Calculated properties

homogeneous gas reaction in which ZrF4 and Zn(C2H5)2 swap ligands to yield Zr(C2H5)F3 and Zn(C2H5)F | ωB97X-D3(BJ) | reaction entropy at 298 K and 1 bar: 21.8 J/(mol K) | zero-point contribution to the reaction enthalpy: -2.1 kJ/mol
ZrO2 (Pca2₁) doped with Ti at 6.25% of the cation sublattice, (111) film at -2% biaxial strain, one quasi-random Zr30Ti2O64 cell | r²SCAN+rVV10 | mean Born effective charge of Ti: 5.25 e | mean Born effective charge of Zr: 5.40 e | mean Born effective charge of O: -2.69 e
the aqueous cleavage of the Ge-O bond of GeF3-OGe(OH)3 (a cluster model of GeO2) by HF2⁻, 3 further explicit waters, etchant at 1 mol/L, associative path | r²SCAN-D4/SMD//B3LYP-D4 (remark: this method missed its lab check; no saddle was found, so a constrained structure stands in for it; in ωB97M-V/SMD it lies below a neighboring minimum, so is no barrier from that side) | Gibbs energy of the first transition state relative to the separated reactants (Ge-F forms and H transfer, 25 °C): 3.0 kJ/mol
Sm-doped polar orthorhombic Hf0.5Zr0.5O2 (Pca2₁) with Sm on 12.5% of cation sites and charge-compensating vacancies on 3.12% of O sites, stress-free, one quasi-random Hf14Zr14Sm4O62 cell | r²SCAN+rVV10 (remark: not checked against measurements; the polar phase is strongly distorted) | lattice constant a: 5.229 Å | lattice constant b: 5.110 Å | lattice constant c: 5.145 Å
Magnéli phase tetratitanium heptaoxide | r²SCAN+rVV10//rev-vdW-DF2 (remark: open d shells are described poorly without a U; only collinear orders in a small cell were searched) | net magnetic moment per formula unit: 1.97 μB | largest atomic moment: 0.49 μB
CO on Ni-terminated δ-Ni2Si(100), indexed with b < a < c | detailed balance with unit sticking on optB88-vdW//rev-vdW-DF2 (remark: the same calculation in rev-vdW-DF2 missed its lab check on binding energies) | log10 of the desorption rate constant in s⁻¹ (200 °C): -2.7 | log10 of the desorption rate constant in s⁻¹ (300 °C): 0.4 | log10 of the desorption rate constant in s⁻¹ (400 °C): 2.6
gaseous InMe3(PH3), name: trimethyl(phosphine)indium | ωB97X-D3(BJ) | Hirshfeld charge on the In atom: 0.46 e | Hirshfeld charge on each methyl ligand: -0.23 e | Hirshfeld charge on the phosphine ligand: 0.22 e
beta-trisilicon tetranitride in #176, complex of a substitutional O impurity at the N site and an O interstitial (O_{N}–O_{i}), charge 0, spin 1/2, on the N site with 3 Si at a mean 1.73 Å, about Cs symmetry, nucleus: O with 2 Si at 1.65 Å, part of the defect, 4.56 Å from the atom with the most spin | DD-PBE0 on HSE06 geometries | isotropic ¹⁷O hyperfine coupling a: -0.04 MHz | axial ¹⁷O hyperfine coupling b (A∥ = a + 2b): -0.12 MHz | quadrupole coupling eQVzz/h of ¹⁷O: -5.56 MHz | net spin on the atom (in its Voronoi cell): 0.000 electrons
the reaction AlO* → Al* + O* on Ru(0001) | r²SCAN+rVV10//rev-vdW-DF2 (remark: the same calculation in rev-vdW-DF2 missed its lab check) | activation barrier from the adsorbed reactant: 0.42 eV
RhAl in Pm-3m, interstitial Al, Al-Rh dumbbell on Rh's site, oriented about ⟨1-10⟩ | PBEsol + dilute-defect thermodynamics (remark: not checked against measurements) | effective (Arrhenius) formation energy at 300 °C (stoichiometric crystal): 7.95 eV | effective (Arrhenius) formation energy at 300 °C (0.2 at.% excess Al): 7.02 eV | effective (Arrhenius) formation energy at 300 °C (0.2 at.% excess Rh): 8.91 eV
aqueous cleavage of the Ge-H bond of GeH(GeH3)2-H (a cluster model of germanium) by water (helped by NH3), 3 further explicit waters, etchant at 1 mol/L, direct path with no adduct | ωB97M-V/C-PCM//B3LYP-D4 (remark: this method missed its lab check; ωB97M-V's barriers for Ge and SiGe are far above those from measured etch rates) | Gibbs energy barrier at 25 °C (largest rise from the reactants or any minimum reached first): 151.1 kJ/mol | log10 of the Eyring rate per bond in s⁻¹ (25 °C, 1 mol/L of etchant): -13.7
solid C2H4Cl6Si2 (SMILES Cl[Si](Cl)(Cl)CC[Si](Cl)(Cl)Cl), molecular crystal, space group P21/c, 2 formula units per primitive cell | r²SCAN+rVV10//rev-vdW-DF2 (remark: the same calculation in rev-vdW-DF2 missed its lab check on differences between like compounds; melting and decomposition are ignored) | log10 of the vapor pressure in Pa (0 °C): -0.1 | log10 of the vapor pressure in Pa (25 °C): 1.2 | log10 of the vapor pressure in Pa (50 °C): 2.3 | log10 of the vapor pressure in Pa (100 °C): 4.1 | sublimation temperature at a vapor pressure of 1 Torr: 319 K
bare C54-phase TiSi2(001), surface Si atom (bonded to Si and 4 Ti, and to Ta of the adsorbate; level with the adsorbate-free surface's top heavy atom; one of 2 alike) beside reacted Ta(NtBu)(NEt2)3 (split into C12H29N3Ta (on Si and Ti) and C4H10N (on Si and Ti)), coverage 0.64 per nm² | r²SCAN on r²SCAN+rVV10 geometries (remark: the thin slab distorts; the surface is metastable, as it has a lower form; other products may be lower) | Bader charge of Si (ground state): -0.82 e | Bader charge of Si (with the core hole, counting its charge): -1.25 e | range of the initial-state Si 2p3/2 shifts over the like atoms (highest less lowest): 0.31 eV
gas-phase dissociation Al(tBu) → Al + tBu | CCSD(T)//ωB97X-D3(BJ) (remark: not checked against measurements) | bond dissociation energy at 0 K: 2.50 eV
amorphous In-Ga mixed oxide with a molar In-to-Ga ratio of 1:1, O atom (bonded to 2 In and 1 Ga; 2.54 Å from the defect) at an O vacancy (charge +2; the missing O was bonded to 3 In; nearest metals In at 1.9 Å, In at 2.3 Å, In at 2.4 Å, In at 3.1 Å and Ga at 3.2 Å) | HSE06 on r²SCAN geometries (remark: such values missed their lab check; a learned potential made the glass) | quadrupole coupling C_Q of ¹⁷O: -3.60 MHz
amorphous In-Ga-Zn oxide (In:Ga:Zn = 4:2:3), O atom (bonded to 2 In, 1 Ga and 1 Zn at 1.90 to 2.31 Å), defect-free, quenched sample 5 | r²SCAN with semicore states (remark: such values missed their lab check; a learned potential made the glass) | quadrupole coupling C_Q of ¹⁷O: 1.87 MHz
amorphous SiO2 of low density, one H2O molecule, at one cell's lowest site, centred 2.45 Å from the nearest atom of the undisturbed glass, closest contact H to O 2.06 Å, at rest | r²SCAN+rVV10 (remark: the glass is a bond-switching model) | harmonic wavenumber of the guest with the glass held still (7th highest mode): 250 cm-1 | harmonic wavenumber of the guest with the glass held still (8th highest mode): 230 cm-1 | harmonic wavenumber of the guest with the glass held still (9th highest mode): 190 cm-1
RuSi (ruthenium monosilicide) in #221, vacant Ru site (Va_{Ru}) | DFT (r2SCAN) (remark: this method missed its lab check on diffusion in compounds) | effective formation energy (stoichiometric crystal at 300 °C): 0.46 eV
clean Si(001)-2×1, reaction Sn (adatom) + Si (top layer) → Sn (top layer) + Si (adatom) (incorporation of an adatom), 2.36 nm² cell | r²SCAN+rVV10 (remark: not checked against measurements) | incorporation energy (negative if favourable): 0.19 eV
Ge:Te (Fd-3m, [Te] = 8.1×10²⁰ cm⁻³, 1.85% of Ge sites), periodic array of neutral dopants, at the undoped r2SCAN lattice, conduction band edge taken at L | DFT (r2SCAN) (remark: the same calculation in HSE06 missed its lab check) | change from spin-orbit coupling in the optical effective mass (undoped host with as many electrons in rigid bands): 0.0 %
gas-phase ion-pair formation e⁻ + SiH3(tBu) → SiH2(tBu)⁺ + H⁻ + e⁻ | B2GP-PLYP-D3(BJ)//ωB97X-D3(BJ) (remark: not checked against measurements) | thermochemical threshold energy at 0 K: 10.19 eV
the gas-phase dissociative electron attachment e⁻ + SiH(NMe2)2 → SiH(NMe2)⁻ + NMe2 | CCSD(T)//ωB97X-D3(BJ) (remark: not checked against measurements) | thermochemical threshold energy at 0 K: 2.13 eV
oxygen interstitial near the heterointerface of an amorphous HfO2 film on amorphous In3GaZn2O8, 1.8 Å into the amorphous In3GaZn2O8 from interface 1, bonded to 1 Hf + 1 O at charge +2, bonded to 1 Hf + 2 Zn at charge -2 | hybrid DFT (HSE06) (remark: one site in one model; its depth differs with its charge; this method missed its lab check) | isotropic O-17 hyperfine coupling of the atom with the most spin (charge state +1): -51.4 MHz
otherwise Cl-saturated Ge(001)(2×1), reaction SiH4(g) → SiH3* + H* (dissociative adsorption) at the two atoms of one dimer (bare Ge and bare Ge), 2.56 nm² cell | RPBE//r²SCAN+rVV10 (remark: not checked against measurements) | reaction energy (from the separated reactants to the product): -0.86 eV
α-Al2O3 in R-3c, interstitial Mo, in its lowest form at each charge | DFT (r2SCAN) (remark: not checked against measurements) | relaxation volume (charge 0): 18.5 Å³ | slope of the formation energy with tensile biaxial strain in the (001) plane (charge 0): -461 meV/% | slope of the formation energy with tensile strain under uniaxial stress along [100] (charge 0): -163 meV/%
wurtzite gallium mononitride, Pt interstitial (Pt_{i}), net spin 0 μB at charge +4 and 1 μB at charge +3 | DFT (r2SCAN) (remark: one charge is never the lowest (negative U); one charge would lose its carrier to a band; such values missed their lab check) | relaxation energy (charge +4, from the geometry of charge +3): 0.78 eV | Huang Rhys factor (charge +4, from the geometry of charge +3): 21 | effective phonon energy (charge +4, along the +4/+3 configuration coordinate): 32 meV | relaxation energy (charge +3, from the geometry of charge +4): 0.87 eV | Huang Rhys factor (charge +3, from the geometry of charge +4): 25 | effective phonon energy (charge +3, along the +4/+3 configuration coordinate): 31 meV
amorphous In-Zn mixed oxide with a molar In-to-Zn ratio of 1:2, O atom (bonded to 3 In and 1 Zn; 3.84 Å from the defect) at interstitial H (charge +1; as a hydroxyl; nearest metals Zn at 2.5 Å, Zn at 2.6 Å, In at 2.6 Å, In at 2.6 Å and Zn at 2.8 Å) | LAK on r²SCAN geometries (remark: such values missed their lab check; a learned potential made the glass) | quadrupole coupling C_Q of ¹⁷O: 2.52 MHz
Cl diffusion in bulk Mo | DFT (r2SCAN) (remark: this method missed its lab check) | migration barrier of the Cl interstitial or interstitialcy: 0.09 eV
Si in Fd-3m, In on Si's site at the Frank partial of interstitial type, Burgers vector 1/3⟨111⟩, line along ⟨110⟩, fault plane (111), core structure: 5/7 ring, with every atom fourfold, one defect per 15.4 Å of line | DFT (r2SCAN) (remark: not checked against measurements) | transition level above the bulk valence band (+1/0, at the core): 0.30 eV | transition level above the bulk valence band (0/-1, at the core): 0.35 eV | transition level above the bulk valence band (0/-1, in the bulk): 0.07 eV
aqueous-phase Y–O bond scission by HF + H3O⁺ in the Y2O3 model cluster YF2(H2O)-OY(OH)2(H2O), 3 further explicit waters, etchant at 1 mol/L, its parts already together, a path on which the metal first binds the new group | ωB97M-V/C-PCM//B3LYP-D4 (remark: this method missed its lab check; the metal has fewer neighbors than in many solids, so may react far more easily than its film; the metal may hold too few waters; ωB97M-V's barriers on metals are below measured ones; forms with a further bridge, which can be much lower, were left out) | Gibbs energy barrier at 25 °C (largest rise from the reactants or any minimum reached first): 56.6 kJ/mol | log10 of the Eyring rate per bond in s⁻¹ (25 °C, 1 mol/L of preassociated etchant): 2.9
gas-phase dissociation SiH(OEt)2 → Si(OEt)2 + H | B2GP-PLYP-D3(BJ)//ωB97X-D3(BJ) (remark: not checked against measurements) | bond dissociation energy at 0 K: 1.70 eV
F on O's site in amorphous InGaZnO4 of low density (5.24 g/cm³), at an O site originally bonded to Ga at 1.86 Å, Ga at 1.88 Å, Zn at 2.04 Å | DFT (r2SCAN) (remark: a learned potential made the glass; not checked against measurements; one site in one model) | reaction energy of filling the O vacancy (negative if favourable) (from ½F2, charge 0 when empty and +1 when filled, Fermi level at the conduction band minimum): -5.19 eV | reaction energy of filling the O vacancy (negative if favourable) (from ½F2, charge +2 when empty and +1 when filled, Fermi level at the conduction band minimum): -4.05 eV